compound  symmetry  case  method  remark  result
1T-PdSe<sub>2</sub>  -  +2% uniaxial strain along [0001]  rev-vdW-DF2  -  near-Fermi-level density of states (DOS, window half-width ≈ 0.2 eV) 0.424 states/eV per atom; average band velocity magnitude at E<sub>F</sub> 5.129 10⁵ m/s; strain-induced change in total energy 1.114 meV per atom; tension-positive uniaxial stress 0.833 GPa
Pr<sub>2</sub>LiS<sub>3</sub>H  Immm  -  PBEsol+SOC  -  near-Fermi-level density of states (DOS, window half-width ≈ 0.2 eV) 2.265 states/eV per atom; highest spin moment of any atom 1.872 μB; largest magnitude of the atomic orbital moment μ<sub>L</sub> 1.711 μB
HfMoS3Te  P3m1  -  LDA (VWN)  -  near-Fermi-level density of states (DOS, window half-width ≈ 0.2 eV) 0.610 states/eV per atom
InAgAu<sub>4</sub>  C2/m  -1.6% uniaxial strain along [001]  LDA  -  near-Fermi-level density of states (DOS, window half-width ≈ 0.2 eV) 0.284 states/eV per atom; strain-induced change in total energy 0.894 meV per atom; tension-positive uniaxial stress -0.984 GPa
Mn<sub>3</sub>Hg<sub>2</sub>S<sub>2</sub>Te<sub>3</sub>  R3m  -  r2SCAN  not the ground state  near-Fermi-level density of states (DOS, window half-width ≈ 0.2 eV) 0.050 states/eV per atom; spin polarisation of the electronic states near the Fermi level 58.58 %; highest spin moment of any atom 4.573 μB
ZnV<sub>5</sub>  Cmmm  -  SOGGA11  -  near-Fermi-level density of states (DOS, window half-width ≈ 0.2 eV) 1.311 states/eV per atom
W<sub>5</sub>Ta<sub>3</sub>  I-4m2  -  r2SCAN  -  near-Fermi-level density of states (DOS, window half-width ≈ 0.2 eV) 0.439 states/eV per atom
AlPtW  P4/nmm  -  PBEsol  -  near-Fermi-level density of states (DOS, window half-width ≈ 0.2 eV) 0.401 states/eV per atom; isotropically averaged Drude plasma energy 5.383 eV; Drude plasma frequency for light polarized in the basal plane 6.118 eV; ρ × λ (directional average) 12.60 10⁻¹⁶ Ω m²; ρ<sub>0λ</sub> within the basal plane 9.732 10⁻¹⁶ Ω m²; ρλ product along [001] 30.64 10⁻¹⁶ Ω m²